Crystal & System & Functional & Remark & Result \\
\hline
β-Ga₂O₃ & complex formed by N incorporated on the O sublattice and Ti incorporated on the Ga sublattice, in its lowest form at each charge & HSE06 & not checked against measurements & lowest eigenvalue of the elastic dipole tensor in charge state 0 (positive for lattice expansion) 1.8 eV; median of the three elastic dipole tensor eigenvalues for the defect with charge 0 (positive when the crystal tends to expand) 2.9 eV; elastic dipole tensor, max. principal value (q = 0, > 0 for expansion) 3.1 eV \\
F in place of one Ta atom 1.2 Å below the Si-terminated TaSi2(10-12) surface & F relaxes off the site & rev-vdW-DF2 & metastable, as the impurity lies over 1 eV lower away from the site & z(F) − z(top atoms of clean surface) 0.44 Å; off-site relaxation distance of fluorine 2.27 Å; F–Si NN distance 1.82 Å; F–Ta NN distance 2.23 Å; partial charge on F from Bader analysis -0.85 e; Δr_max (host atoms) 0.98 Å \\
one Re atom on free-standing monolayer h-BN with an isolated B vacancy, rim-substituted by 3 O atoms & where it lands, in a periodic sheet of 71 atoms & HSE06+rVV10 on r²SCAN+rVV10 geometries & - & E_HOMO vs. vacuum level on the side with the atom -4.40 eV; absolute LUMO level on the vacuum scale, atom side -1.89 eV \\
bilayer of GaSe-type In2SSe (Se-In-In-S from the bottom) on InSe in AbbA BccB stacking & sites lettered from the bottom, anions in capitals, strained to a common lattice & optB86b-vdW & not checked against measurements; sensitive to the choice of valence shells & perpendicular distance between facing atomic planes of neighbouring layers 3.030 Å \\